La2Cl3 (lanthanum sesquichloride) (C2/m) was studied in r²SCAN+rVV10, where its electron effective mass me* at 15° from the (001) normal equals 1.5 m_e, its electron effective mass along the b axis equals 2.2 m_e and its effective mass of electrons at an angle of 15° to the crystallographic a axis equals 6.3 m_e.
HfNb3Ga2C2 (P3m1) was studied in r²SCAN, where its mean imaginary part of the interband dielectric function from 800 to 2500 nm equals 30.
Within r²SCAN, MgHfIn (P63/mmc) is found to have a magnitude of the Hf quadrupole coupling constant of 2684 MHz, a maximum hafnium nuclear quadrupole resonance (NQR) frequency of 575 MHz, a Vzz at the In nucleus of 2.08 ×10²¹ V/m², an asymmetry parameter η of the In EFG tensor of 0.00, a magnitude of the In quadrupole coupling constant of 38.8 MHz and a maximum indium nuclear quadrupole resonance (NQR) frequency of 6.47 MHz.
Within r²SCAN, YbMn2Ge2 (I4/mmm) is found to have a calculated energy band gap of 0.00 eV.
The 121Sb Mössbauer resonance in La8Si3Sb3 (C2) was studied in r²SCAN+rVV10, where its average Mössbauer isomer shift (IS) referenced to InSb equals 1.19 mm/s.
Within r²SCAN, Hf3Zr2Ge3 (P63/mcm) is found to have a total DOS at the Fermi energy calculated with SOC of 0.42 per eV per atom.
Within r²SCAN+rVV10 shifted to the HSE06 gap, ordered Rb0.25K0.5Na0.25Br (Cmcm) is found to have a n (E ∥ a, λ = 589 nm) of 1.63, an index of refraction along b at a wavelength of 589 nm of 1.63 and a refractive index along the c axis at 589 nm of 1.62.
Within r²SCAN, Li2ScPuSe4 (P2/m) is found to have a calculated energy band gap of 0.53 eV.
Ba2Cu2S3 (C2/m) was studied in r²SCAN+rVV10 shifted to the HSE06 gap, where its refractive index in the long-wavelength limit equals 2.40, its ε∞ equals 5.76, its n(589 nm) equals 2.73, its birefringence in the long-wavelength limit equals 0.235, its refractive-index anisotropy at 589 nm equals 0.460 and its direct absorption edge (α = 1 μm⁻¹) equals 2.09 eV.
Within r²SCAN+rVV10, As2Te2S (P-1) is found to have a bulk modulus B0 of 18 GPa.
Pt2PdAl (Fmmm) was studied in r²SCAN, where its real part of the dielectric constant at a wavelength of 633 nm equals 3.8 and its imaginary permittivity ε″ at 633 nm equals 33.
YBi2Cu2O4Se2 (I4/mmm) was studied in r²SCAN, where its C11 equals 157 GPa, its C12 equals 78.8 GPa, its C13 equals 34.7 GPa, its C33 equals 86.7 GPa, its C44 equals 29.3 GPa and its C66 equals 68.9 GPa.
ScInW2O8 (P-3m1) was studied in r²SCAN+U, where its electron effective mass in the ab plane equals 0.99 m_e and its electron effective mass along [001] equals 7.9 m_e.
Within r²SCAN+U, LiNi(SO4)2 (P1) is found to have a n(Ni 3d) per atom summed over filled states of 8.1, a centre of gravity of the occupied Ni 3d states with respect to the top of the valence band of -2.95 eV, a n(S 3p) per atom summed over filled states of 1.2, a centre of gravity of the occupied S 3p states with respect to the top of the valence band of -6.31 eV, a n(O 2p) per atom summed over filled states of 4.9 and a centre of gravity of the occupied O 2p states with respect to the top of the valence band of -3.18 eV.
CsRbSrF4 (I4mm) was studied in r²SCAN, where its mean atomic volume equals 23.1 Å^3/atom.
C11H13N3O3 (P-1) was studied in r²SCAN+rVV10, where its electron effective mass at 2° from the c axis equals 29 m_e.